DFT results

Compound & Space group & Method & Result \\
\hline
Ho₃LaN₄ & Pm3̄m & DFT (PBEsol) & crystal density 9.482 g/cc; mean NN distance 2.472 angstrom; lattice parameter a 4.943 angstrom; mean bond length between the La site and its 6 nearest neighbours 2.472 angstrom \\
Li₂PbS₅Sn & P3m1 & vdW-DF-cx & formation energy from the elements -0.71 eV per atom \\